rev-vdW-DF2 predicts that the reaction IrF* + H* → Ir* + HF* on Si-terminated IrSi(011) (axes b < a < c) (remark: this method puts whole depositions too far uphill) has a reaction energy E<sub>rxn</sub>, non-interacting separate adsorbates of 0.61 eV. r2SCAN predicts that Pt<sub>5</sub>SiSb [P4/mmm] has a unit cell dimension a of 3.960 Å and a c-axis length of 7.203 Å. rev-vdW-DF2//r2SCAN+rVV10 gives butanal adsorbed on β-Si<sub>3</sub>N<sub>4</sub>(0001) slab carrying 6.0 OH and 6.0 NH surface groups per nm² (1.50 nm² cell) (remark: not checked against measurements; the slab has a lower form) a molecular adsorption energy (negative if bound) of -0.69 eV. HSE06 on r2SCAN geometries predicts that a Zn atom (bonded to 4 O; 3.85 Å from the defect) at an O vacancy holding one H (charge -1; as H on metal; the missing O was bonded to 1 In and 3 Zn; nearest metals Zn at 1.9 Å, Zn at 2.0 Å, Zn at 2.1 Å, In at 2.1 Å and Zn at 3.0 Å) in amorphous indium-zinc oxide (1:3 In:Zn) (remark: such values missed their lab check; a learned potential made the glass; it may ionize in a larger cell; metals trap two of the electrons, and in HSE06 such forms are almost never as stable as charge +1) has a nuclear quadrupole coupling constant C_Q of ⁶⁷Zn of 35.4 MHz. PBE0-D3(BJ)//ωB97X-D3(BJ) predicts that gaseous In(OEt)3 (name: triethoxoindium) (remark: not checked against measurements) has a vertical IE of 9.13 eV, an adiabatic ionization energy (AIE) of 8.46 eV, an adiabatic electron affinity of 1.49 eV and an E(neutral) − E(anion) at the anion's equilibrium geometry of 2.67 eV. ωB97M-V/SMD//B3LYP-D4 gives the second transition state in the aqueous cleavage of the Si-N bond of Si(OH)-NH at a corner of the cage Si4(NH)6, whose other corners bear H (a cluster model of silicon nitride) by HF (3 further explicit waters, etchant at 1 mol/L, associative path; at this point: Si-N breaks) a WBI(Si–N_leaving) of 0.18, an IAO net charge q(Si) of the central atom of 1.85 e and an intrinsic atomic orbital (IAO) charge of the departing nitrogen of -0.99 e. binary-encounter-Bethe (BEB) theory on Hartree-Fock orbitals with an ωB97M-V threshold predicts that gaseous SiH(CF3) (name: hydrido(trifluoromethyl)silicon) (remark: not checked against measurements) has a 12 eV total electron ionisation (EI) cross-section of 0.352 Å², a 15 eV total electron ionisation (EI) cross-section of 0.949 Å², a 20 eV total electron ionisation (EI) cross-section of 2.01 Å², a 30 eV total electron ionisation (EI) cross-section of 4.27 Å², a 50 eV total electron ionisation (EI) cross-section of 6.52 Å² and a 70 eV total electron ionisation (EI) cross-section of 7.32 Å². scalar-relativistic ωB97M-V predicts that the Ne + Al system (two neutral atoms in free space) (lowest electronic state found, classical scattering by the repulsive part of the potential, by centre-of-mass energy) (remark: not checked against measurements) has a MTCS at 100 eV of 2.23 Å², a MTCS at 300 eV of 1.23 Å², a MTCS at 1000 eV of 0.492 Å² and a MTCS at 3000 eV of 0.196 Å². PBEsol gives a 4-atom Ir cluster on TiN(111) capped by 1 ML NH occupying the N sites of the following layer (unreacted with the surface) (remark: the same calculation in r2SCAN+rVV10 missed its lab check; a lower flat form between the capping groups may have been missed; rests on an intact structure that is metastable against reacting with the surface; an idealized termination) an energy of the heaped or upright form less the flat-lying form of -2.14 eV. r2SCAN+SOC gives TiPdGe [Pnma] (r2SCAN structure, axes b < a < c) (remark: its Fermi surface is small, so slight doping could change this greatly) a specific Sharvin conductance, (001) plane of 0.0435 ×10¹⁵ S/m², a specific Sharvin conductance, (100) plane of 0.0406 ×10¹⁵ S/m², a specific Sharvin conductance, (010) plane of 0.0516 ×10¹⁵ S/m², a specific Sharvin conductance, (110) plane of 0.0501 ×10¹⁵ S/m², a specific Sharvin conductance, (101) plane of 0.0413 ×10¹⁵ S/m² and a specific Sharvin conductance, (011) plane of 0.0501 ×10¹⁵ S/m². r2SCAN predicts that wurtzite GaN with In on 16.7% of the cation sites ((0001) film at +1% biaxial strain, one quasi-random Ga40In8N48 cell) (remark: not checked against measurements) has an electromechanical coupling coefficient k_t² of 2.6 %. PBEsol predicts that the band of the rock of CH3 bonded to Si (mixed with the antisymmetric Si-C stretch of CH3 bonded to Si; the 3rd highest in wavenumber of 3 such; 2 modes per cell) at the reacting site after the step O-H* + SiMe3(NMe2) → O-SiMe3* + HNMe2 on hydroxylated MgO(111), with 13.1 bridging OH per nm² (0.9 nm² cell) (remark: not checked against measurements; the product may have lower forms) has an infrared band strength per cell for out-of-plane polarisation of 0.1 km/mol. B3LYP-D4/C-PCM gives the first transition state in the aqueous cleavage of the Si-O bond of Si(NH2)3-OSiH3 (a cluster model of silicon oxynitride) by HF with H3O⁺ (3 further explicit waters, etchant at 1 mol/L, its parts already together, associative path; at this point: Si-F forms and 2 H transfers) a Si–O distance to the leaving group of 1.629 Å, a magnitude of the unstable-mode frequency of 152 cm-1, a length of the partially formed Si-F bond of 2.357 Å and an angle between the forming bond and the leaving-group bond of 83 degrees. PBE0-D3(BJ)//ωB97X-D3(BJ) gives the gas-phase dissociation SiH3(NsBu2) → SiH2(NsBu2) + H (remark: not checked against measurements) a bond dissociation energy at 0 K of 3.55 eV. r2SCAN + Boltzmann transport with electron-phonon scattering gives L21 ScNi<sub>2</sub>Ga (remark: this method missed its lab check) a resistivity due to electron-phonon scattering at 295 K of 21.6 uOhm cm and a phonon-limited electron mean free path at 295 K, calculated as ρλ divided by the phonon-limited resistivity of 4.03 nm. binary-encounter-Bethe (BEB) theory on Hartree-Fock orbitals with an ωB97M-V threshold predicts that gaseous IrCl2Br (name: bromodichloroiridium) (remark: not checked against measurements; Hartree-Fock's electronic state may differ from DFT's) has a 10 eV total electron ionisation (EI) cross-section of 0.0208 Å², a 12 eV total electron ionisation (EI) cross-section of 0.259 Å², a 15 eV total electron ionisation (EI) cross-section of 1.72 Å², a 20 eV total electron ionisation (EI) cross-section of 5.17 Å², a 30 eV total electron ionisation (EI) cross-section of 9.77 Å² and a 50 eV total electron ionisation (EI) cross-section of 13.5 Å².